First-principles data

| Crystal | Space group | Functional | ΔHf [eV per atom] |
|---|---|---|---|
| δ-ZnAu2(CN)4 | C2/c, monoclinic | r²SCAN | 0.22 |
| PuO2(SO4) | P2_1/c, monoclinic | r2SCAN+U | -2.14 |
| Y2Ni2Al3 | C2/m, monoclinic | r²SCAN | -0.61 |
| LiLa2Rh4P3 | P-4m2 | r²SCAN | -1.16 |
| EuCo2Al9 | P6/mmm | r²SCAN | -0.40 |
| Sr2AuGa3Sn4 | P-4m2, tetragonal | r²SCAN | -0.39 |
| WRhIr2 | Ama2, orthorhombic | r²SCAN | -0.35 |
| C8H7ClO2S | P2_1/c, monoclinic | r2SCAN+rVV10 | -0.26 |
| RbCeCoSe3 | Cmcm | r2SCAN+rVV10 | -1.43 |
| K2CuGeBr5 | Cmc21 | r2SCAN+rVV10 | -1.15 |
| TlPdH2Cl8 | P-1, triclinic | r2SCAN+rVV10 | -0.71 |
| NaLiTi2O4 | P1, triclinic | r2SCAN+U | -2.77 |
| La5AuSi2 | I4/mcm | r²SCAN | -0.66 |
| NaCuHfSe2S | Cmcm, orthorhombic | r²SCAN | -1.27 |
| CaZnGe | P-6m2 | r²SCAN | -0.60 |
| PaHI2 | R3m, rhombohedral | r2SCAN+rVV10 | -0.96 |
| La4P3 | I-43d, cubic | r2SCAN+rVV10 | -1.55 |
| Cs2GaP3O10 | P2_1/c, monoclinic | r²SCAN | -2.42 |
| Ni5CuZn4 | P4/mmm, tetragonal | r²SCAN | -0.18 |
| SrAg2Zn | Pnma, orthorhombic | r²SCAN | -0.23 |
| MgRh7 | Fm-3m, cubic | r²SCAN | -0.15 |
| Y3Mg2Pd2 | Cmmm | r²SCAN | -0.54 |
| C8H8N4S | P-1 | r2SCAN+rVV10 | 0.03 |
| Na3InPu3Se8 | R-3m, rhombohedral | r2SCAN+rVV10 | -1.50 |
| V6NiRh | Pm-3, cubic | r²SCAN | -0.26 |
| Tl3(HSeO4)(SeO4) | Cm | r²SCAN | -0.88 |
| CaBi2S4 | Cmcm, orthorhombic | r2SCAN+rVV10 | -0.98 |
| ScMgPdAl | F-43m | r²SCAN | -0.59 |
| RbSrYCl6 | P-31c | r2SCAN+rVV10 | -2.68 |
| SrRhZn | Pnma, orthorhombic | r²SCAN | -0.36 |
| SnSeCl | P-1 | r2SCAN+rVV10 | -0.74 |
| HfPdSi | P-62m, hexagonal | r²SCAN | -0.93 |